Calculated properties

Crystal; System; Theory; Remark; Result
bare Co(0001); "surface Co atom (bonded to H and 9 Co, and to Si of the adsorbate; 0.1 Å above the adsorbate-free surface's top heavy atom; one of 4 alike) beside reacted Si2H6 (split into H4Si2 (on Co) and 2 × H (on Co)), coverage 1.19 per nm²"; r²SCAN on r²SCAN+rVV10 geometries; other products may be lower; "Bader charge of Co (ground state) -0.01 e; Bader charge of Co (with the core hole, counting its charge) -0.09 e; local spin moment of Co (ground state) 1.60 μB; local spin moment of Co (with the core hole) 0.40 μB; range of the initial-state Co 2p3/2 shifts over the like atoms (highest less lowest) 0.08 eV"
adsorbate-free CoSi2(111) cut to expose an intact Si-Co-Si sandwich layer; "surface Co atom (bonded to 6 Si, and to C of the adsorbate; 0.5 Å below the adsorbate-free surface's top heavy atom) beside reacted CF2 (split into CF (on Co and Si) and F (on Si)), areal coverage of 0.91 per square nanometer"; r²SCAN on r²SCAN+rVV10 geometries; other products may be lower; "Bader charge of Co (ground state) -0.60 e; Bader charge of Co (with the core hole, counting its charge) -0.42 e"